Relaxed structures from a DFT study of Co on Zr's site at the I2 stacking fault on (0001) in Zr (P63/mmc)

They can include metastable forms and reference structures, such as a clean host or a free molecule. Learned potentials proposed many of the starting structures, and made any amorphous part.

A guest at one site (CoZr119, net moment 1.6 μB), relaxed in r2SCAN:
120
Lattice="9.7341 -5.62 0 0 11.24 0 -1.6224 -0.9367 25.819" pbc="T T T"
Zr 8.111 -0.966 2.536
Zr 1.583 -0.898 2.469
Zr 0.002 1.832 2.5
Zr 6.511 1.887 2.543
Zr 1.624 4.653 2.535
Zr 8.155 4.721 2.469
Zr 3.225 7.506 2.545
Zr 6.474 -3.733 2.568
Zr 4.84 -0.922 2.552
Zr 3.264 1.887 2.569
Zr 4.896 4.7 2.552
Zr 0.001 7.475 2.557
Zr 4.868 -2.813 5.124
Zr 8.126 -2.815 5.118
Zr 0 0.008 5.05
Zr 3.227 -0.007 5.115
Zr 6.492 0.002 5.104
Zr 1.608 2.805 5.117
Zr 4.866 2.807 5.125
Zr 8.111 2.831 5.107
Zr 0 5.625 5.116
Zr 3.241 5.621 5.104
Zr 6.505 5.613 5.115
Zr 1.622 8.453 5.107
Zr 6.485 -3.747 7.713
Zr 1.614 -0.935 7.694
Zr 4.865 -0.938 7.705
Zr 8.109 -0.936 7.705
Zr -0.003 1.866 7.697
Zr 3.243 1.874 7.713
Zr 6.488 1.874 7.705
Zr 1.618 4.683 7.704
Zr 4.862 4.682 7.706
Zr 8.115 4.684 7.692
Zr -0.003 7.493 7.709
Zr 3.239 7.495 7.704
Zr 4.864 -2.81 10.303
Zr 8.109 -2.81 10.3
Zr -0.006 -0.002 10.292
Zr 3.24 -0.002 10.296
Zr 6.485 -0.001 10.295
Zr 1.617 2.81 10.298
Zr 4.861 2.809 10.304
Zr 8.106 2.81 10.297
Zr -0.004 5.621 10.302
Zr 3.239 5.621 10.295
Zr 6.485 5.618 10.297
Zr 1.619 8.431 10.298
Zr 8.119 -4.679 12.895
Zr 3.252 -1.866 12.896
Zr 6.498 -1.867 12.896
Zr 1.627 0.942 12.889
Zr 4.873 0.941 12.895
Zr 8.118 0.945 12.893
Zr 0.007 3.754 12.897
Zr 3.25 3.754 12.895
Zr 6.497 3.753 12.899
Zr 1.63 6.565 12.895
Zr 4.875 6.561 12.892
Zr 0.005 9.375 12.895
Zr 6.496 -3.74 15.487
Zr 1.626 -0.931 15.488
Zr 4.874 -0.929 15.494
Zr 8.118 -0.928 15.487
Zr 0.006 1.879 15.486
Zr 3.25 1.879 15.484
Zr 6.494 1.879 15.49
Zr 1.629 4.691 15.494
Zr 4.873 4.689 15.489
Zr 8.117 4.688 15.492
Zr 0.006 7.501 15.488
Zr 3.252 7.499 15.486
Zr 8.116 -4.687 18.09
Zr 3.249 -1.869 18.082
Zr 6.494 -1.87 18.084
Zr 1.627 0.941 18.074
Zr 4.873 0.943 18.085
Zr 8.115 0.942 18.08
Zr 0.003 3.75 18.083
Zr 3.248 3.751 18.083
Zr 6.5 3.753 18.094
Zr 1.623 6.563 18.084
Zr 4.87 6.56 18.075
Zr -0.003 9.374 18.094
Zr 3.247 1.874 20.649
Zr 3.249 7.494 20.648
Zr 6.508 -3.749 20.654
Zr 1.61 -0.941 20.657
Zr 4.873 -0.932 20.669
Zr 8.115 -0.93 20.655
Zr -0.011 1.87 20.654
Zr 6.493 1.898 20.666
Zr 1.623 4.688 20.669
Zr 4.886 4.678 20.656
Zr 8.115 4.696 20.72
Zr 0.003 7.519 20.665
Zr 3.22 -1.856 23.228
Zr 6.49 -1.901 23.244
Zr 8.114 0.918 23.221
Zr 1.642 0.951 23.21
Zr 4.89 0.95 23.236
Zr 0.004 3.718 23.244
Zr 3.275 3.765 23.229
Zr 1.603 6.57 23.235
Zr 4.852 6.572 23.21
Zr 8.114 -4.724 23.278
Zr 6.534 3.787 23.309
Zr -0.04 9.407 23.309
Zr 6.487 -3.846 25.797
Zr 3.237 -3.731 25.797
Zr 4.858 -0.952 25.798
Zr 1.593 -0.896 25.797
Zr 0.005 1.772 25.797
Zr 3.255 1.89 25.797
Zr 6.539 1.867 25.797
Zr -1.621 4.64 25.797
Zr 1.634 4.67 25.798
Zr 4.902 4.725 25.797
Zr -0.045 7.487 25.798
Co -1.62 9.805 25.8

A guest at one site (CoZr119, net moment 2.1 μB), relaxed in r2SCAN:
120
Lattice="9.7341 -5.62 0 0 11.24 0 -1.6224 -0.9367 25.819" pbc="T T T"
Zr 3.23 0.055 0.045
Zr 1.663 2.77 0.045
Zr 4.827 2.787 0.047
Co 3.536 2.042 2.548
Zr 6.483 -3.746 2.557
Zr 8.125 -0.96 2.555
Zr 1.598 -0.872 2.558
Zr 4.868 -0.868 2.557
Zr 0.044 1.82 2.558
Zr 6.439 1.82 2.557
Zr 1.682 4.65 2.557
Zr 4.796 4.667 2.557
Zr 8.085 4.668 2.556
Zr -0.002 7.487 2.557
Zr 3.232 7.517 2.555
Zr 4.857 -2.782 5.115
Zr 8.134 -2.828 5.113
Zr -0.027 -0.016 5.139
Zr 6.506 -0.019 5.139
Zr 3.229 0.056 5.056
Zr 1.663 2.768 5.056
Zr 4.819 2.782 5.051
Zr 8.081 2.79 5.114
Zr 0.019 5.597 5.115
Zr 3.237 5.644 5.139
Zr 6.456 5.603 5.114
Zr 1.618 8.458 5.113
Zr 3.225 1.862 7.639
Zr 6.483 -3.751 7.687
Zr 1.634 -0.934 7.704
Zr 4.839 -0.925 7.7
Zr 8.095 -0.94 7.71
Zr 0.008 1.882 7.704
Zr 6.469 1.877 7.703
Zr 1.618 4.653 7.7
Zr 4.86 4.664 7.703
Zr 8.106 4.68 7.707
Zr -0.007 7.49 7.687
Zr 3.233 7.481 7.71
Zr 4.862 -2.815 10.284
Zr 8.101 -2.814 10.291
Zr -0.006 -0.003 10.296
Zr 3.237 0 10.284
Zr 6.484 -0.005 10.301
Zr 1.619 2.803 10.284
Zr 4.854 2.802 10.281
Zr 8.108 2.806 10.29
Zr -0.006 5.618 10.284
Zr 3.238 5.618 10.301
Zr 6.485 5.619 10.29
Zr 1.614 8.423 10.291
Zr 8.116 -4.681 12.887
Zr 3.248 -1.87 12.883
Zr 6.493 -1.873 12.889
Zr 1.627 0.939 12.889
Zr 4.872 0.94 12.887
Zr 8.12 0.939 12.888
Zr 0.004 3.748 12.883
Zr 3.25 3.749 12.887
Zr 6.491 3.748 12.883
Zr 1.625 6.559 12.889
Zr 4.873 6.562 12.888
Zr 0.004 9.369 12.887
Zr 6.495 -3.746 15.483
Zr 1.627 -0.934 15.482
Zr 4.869 -0.934 15.478
Zr 8.118 -0.934 15.481
Zr 0.004 1.876 15.482
Zr 3.25 1.876 15.482
Zr 6.494 1.874 15.48
Zr 1.625 4.684 15.478
Zr 4.87 4.687 15.48
Zr 8.115 4.685 15.477
Zr 0.004 7.498 15.483
Zr 3.25 7.497 15.481
Zr 8.114 -4.685 18.075
Zr 3.243 -1.874 18.074
Zr 6.49 -1.871 18.071
Zr 1.626 0.939 18.079
Zr 4.867 0.939 18.075
Zr 8.113 0.936 18.079
Zr -0.001 3.746 18.074
Zr 3.247 3.746 18.075
Zr 6.492 3.748 18.071
Zr 1.624 6.556 18.071
Zr 4.867 6.558 18.079
Zr 0 9.369 18.075
Zr 4.866 -0.938 20.645
Zr 1.621 4.683 20.645
Zr 8.11 4.683 20.65
Zr 6.491 -3.746 20.653
Zr 1.622 -0.93 20.661
Zr 8.113 -0.937 20.657
Zr 0.006 1.87 20.661
Zr 3.239 1.87 20.663
Zr 6.489 1.874 20.655
Zr 4.867 4.683 20.655
Zr 0.001 7.494 20.653
Zr 3.245 7.494 20.657
Zr 8.124 -4.675 23.234
Zr 3.224 -1.861 23.237
Zr 6.486 -1.874 23.229
Zr 4.854 0.943 23.233
Zr 8.112 0.936 23.249
Zr 0 3.723 23.237
Zr 3.244 3.732 23.233
Zr 6.487 3.745 23.231
Zr 1.62 6.554 23.229
Zr 4.867 6.557 23.249
Zr 0.014 9.373 23.234
Zr 1.613 0.931 23.296
Zr 6.515 -3.765 25.812
Zr 3.24 -3.717 25.812
Zr 4.884 -0.951 25.787
Zr 6.463 1.852 25.811
Zr -1.599 4.665 25.812
Zr 1.618 4.705 25.787
Zr 4.836 4.671 25.811
Zr 8.089 4.67 25.789
Zr -0.003 7.524 25.812

A guest at one site (CoZr119, net moment 1.3 μB), relaxed in r2SCAN:
120
Lattice="9.7341 -5.62 0 0 11.24 0 -1.6224 -0.9367 25.819" pbc="T T T"
Zr 1.623 2.805 0
Zr 4.859 2.805 0.001
Zr 6.48 -3.752 2.582
Zr 1.632 -0.936 2.571
Zr 4.847 -0.936 2.569
Zr 8.108 -0.936 2.556
Zr 0.013 1.877 2.573
Zr 3.24 1.861 2.628
Zr 6.467 1.877 2.573
Zr 1.616 4.655 2.583
Zr 4.864 4.656 2.583
Zr 8.107 4.683 2.555
Zr 0.001 7.488 2.581
Zr 3.24 7.489 2.563
Zr 4.859 -2.791 5.147
Zr 8.128 -2.824 5.128
Zr -0.032 -0.024 5.116
Zr 6.507 -0.024 5.116
Zr 8.084 2.795 5.127
Zr 0.007 5.604 5.141
Zr 3.238 5.645 5.122
Zr 6.469 5.602 5.142
Zr 1.618 8.45 5.148
Zr 3.237 0.038 5.189
Zr 1.661 2.762 5.229
Zr 4.814 2.763 5.23
Zr 6.493 -3.733 7.718
Zr 8.126 -0.967 7.724
Zr 1.598 -0.829 7.714
Zr 4.876 -0.832 7.713
Zr -0.006 1.822 7.71
Zr 6.478 1.821 7.71
Co 3.235 2.358 7.728
Zr 1.67 4.702 7.706
Zr 4.8 4.7 7.707
Zr 8.079 4.652 7.723
Zr -0.02 7.508 7.718
Zr 3.237 7.548 7.72
Zr 3.234 0.014 10.244
Zr 1.65 2.77 10.177
Zr 4.821 2.77 10.177
Zr 4.87 -2.791 10.282
Zr 8.12 -2.837 10.311
Zr -0.037 -0.023 10.311
Zr 6.507 -0.024 10.313
Zr 8.082 2.782 10.31
Zr 0.017 5.61 10.296
Zr 3.234 5.64 10.302
Zr 6.453 5.608 10.295
Zr 1.6 8.449 10.281
Zr 3.245 -1.847 12.847
Zr 1.629 0.945 12.843
Zr 4.862 0.945 12.842
Zr 0.028 3.729 12.844
Zr 3.244 3.733 12.827
Zr 6.463 3.729 12.847
Zr 8.104 -4.691 12.899
Zr 6.491 -1.882 12.898
Zr 8.121 0.93 12.9
Zr 1.624 6.568 12.895
Zr 4.867 6.568 12.893
Zr 0.001 9.358 12.893
Zr 3.246 1.875 15.449
Zr 6.489 -3.751 15.489
Zr 1.624 -0.93 15.458
Zr 4.866 -0.927 15.459
Zr 8.128 -0.945 15.47
Zr 0.006 1.871 15.459
Zr 6.484 1.869 15.46
Zr 1.631 4.678 15.454
Zr 4.86 4.68 15.454
Zr 8.101 4.673 15.468
Zr 0.001 7.493 15.489
Zr 3.248 7.507 15.47
Zr 8.114 -4.687 18.064
Zr 3.242 -1.876 18.056
Zr 6.487 -1.873 18.062
Zr 1.622 0.934 18.057
Zr 4.862 0.935 18.058
Zr 8.106 0.932 18.065
Zr 0 3.743 18.056
Zr 3.243 3.741 18.054
Zr 6.485 3.744 18.054
Zr 1.622 6.55 18.062
Zr 4.862 6.55 18.065
Zr -0.001 9.367 18.064
Zr 6.487 -3.749 20.642
Zr 1.621 -0.936 20.639
Zr 4.865 -0.939 20.636
Zr 8.111 -0.942 20.641
Zr 0.001 1.87 20.639
Zr 3.241 1.87 20.641
Zr 6.486 1.871 20.638
Zr 1.622 4.68 20.636
Zr 4.864 4.679 20.638
Zr 8.108 4.68 20.637
Zr -0.001 7.49 20.642
Zr 3.241 7.493 20.641
Zr 8.111 -4.686 23.225
Zr 3.239 -1.876 23.222
Zr 6.484 -1.878 23.224
Zr 1.619 0.934 23.231
Zr 4.863 0.935 23.224
Zr 8.107 0.932 23.228
Zr -0.002 3.74 23.225
Zr 3.242 3.741 23.225
Zr 6.487 3.743 23.222
Zr 1.618 6.55 23.225
Zr 4.864 6.551 23.228
Zr -0.002 9.363 23.223
Zr 6.487 -3.754 25.807
Zr 1.619 -0.935 25.816
Zr 4.861 -0.937 25.801
Zr 6.486 1.867 25.807
Zr -1.619 4.678 25.808
Zr 1.619 4.674 25.807
Zr 4.858 4.679 25.809
Zr 8.111 4.682 25.8
Zr -0.005 7.493 25.807
Zr 3.244 7.492 25.805

A guest at one site (CoZr119, net moment 2.6 μB), relaxed in r2SCAN with forces of up to 0.15 eV/Å left:
120
Lattice="9.7341 -5.62 0 0 11.24 0 -1.6224 -0.9367 25.819" pbc="T T T"
Zr 6.519 -3.767 2.578
Zr 4.896 -0.951 2.565
Zr 8.132 -0.961 2.574
Zr 1.641 -0.949 2.565
Zr 0.023 1.857 2.582
Zr 3.264 1.861 2.557
Zr 6.517 1.854 2.576
Zr 1.652 4.664 2.578
Zr 4.897 4.674 2.572
Zr 8.133 4.669 2.584
Zr 0.018 7.48 2.555
Zr 3.27 7.472 2.566
Zr 4.905 -2.833 5.144
Zr 3.289 -0.025 5.124
Zr 4.9 2.798 5.132
Zr 0.026 5.596 5.131
Zr 1.663 8.4 5.124
Zr 8.162 -2.838 5.17
Zr 0.028 -0.019 5.185
Zr 6.534 -0.028 5.165
Zr 1.638 2.772 5.158
Zr 8.15 2.811 5.157
Zr 3.291 5.591 5.165
Zr 6.536 5.587 5.172
Zr 6.531 -3.777 7.748
Zr 1.636 -0.95 7.679
Zr 4.887 -0.965 7.728
Zr 3.32 1.86 7.686
Zr 6.533 1.853 7.728
Zr 1.657 4.648 7.729
Zr 0.042 7.426 7.683
Zr 3.276 7.478 7.727
Zr 8.167 -1.005 7.768
Zr 0.062 1.754 7.827
Zr 4.949 4.659 7.77
Zr 8.244 4.678 7.829
Zr 4.898 -2.835 10.315
Zr 6.477 -0.063 10.306
Co 0.011 -0.009 10.286
Zr 3.108 -0.005 10.261
Zr 8.081 2.734 10.298
Zr 4.862 2.79 10.309
Zr 1.667 2.861 10.3
Zr 0.008 5.619 10.308
Zr 3.291 5.646 10.308
Zr 1.557 8.523 10.258
Zr 8.219 -2.942 10.352
Zr 6.659 5.584 10.353
Zr -0.065 9.48 12.743
Zr 4.791 0.942 12.84
Zr 1.507 0.95 12.758
Zr 1.583 6.631 12.841
Zr 3.215 -1.85 12.873
Zr 6.474 -1.848 12.891
Zr 8.061 0.981 12.899
Zr 6.415 3.743 12.915
Zr -0.027 3.822 12.917
Zr 3.186 3.779 12.903
Zr 4.841 6.567 12.89
Zr 8.052 -4.644 12.968
Zr 1.562 -0.898 15.414
Zr 3.188 1.863 15.423
Zr -0.016 7.561 15.418
Zr 6.455 -3.72 15.486
Zr 4.846 -0.906 15.466
Zr 8.087 -0.924 15.485
Zr 0 1.905 15.464
Zr 6.427 1.888 15.474
Zr 1.585 4.74 15.477
Zr 4.852 4.71 15.485
Zr 8.091 4.676 15.463
Zr 3.216 7.507 15.468
Zr 3.222 -1.855 18.043
Zr 1.605 0.945 18.044
Zr 8.098 0.959 18.042
Zr 3.224 3.754 18.043
Zr -0.012 9.382 18.043
Zr 8.097 -4.672 18.055
Zr 6.466 -1.854 18.068
Zr 4.842 0.953 18.058
Zr -0.019 3.758 18.075
Zr 6.472 3.763 18.074
Zr 1.596 6.577 18.056
Zr 4.842 6.57 18.068
Zr 6.488 -3.744 20.638
Zr 1.619 -0.932 20.627
Zr 4.853 -0.933 20.638
Zr 8.104 -0.924 20.637
Zr -0.01 1.875 20.639
Zr 3.235 1.885 20.628
Zr 6.486 1.876 20.636
Zr 1.622 4.689 20.637
Zr 4.854 4.684 20.64
Zr 8.106 4.693 20.638
Zr -0.013 7.498 20.627
Zr 3.235 7.507 20.635
Zr 8.113 -4.687 23.226
Zr 3.246 -1.875 23.223
Zr 6.492 -1.876 23.222
Zr 1.626 0.935 23.215
Zr 4.87 0.936 23.219
Zr 8.114 0.935 23.219
Zr 0.003 3.746 23.223
Zr 3.247 3.744 23.223
Zr 6.493 3.745 23.227
Zr 1.625 6.555 23.219
Zr 4.868 6.555 23.219
Zr 0.002 9.366 23.216
Zr 6.501 -3.758 25.807
Zr 1.636 -0.944 25.797
Zr 4.886 -0.942 25.807
Zr 0.015 1.867 25.805
Zr 3.262 1.863 25.801
Zr 6.501 1.867 25.806
Zr -1.606 4.671 25.803
Zr 1.635 4.674 25.808
Zr 4.883 4.677 25.808
Zr 0.017 7.487 25.796
Zr 3.263 7.481 25.804
Zr -1.607 10.294 25.809
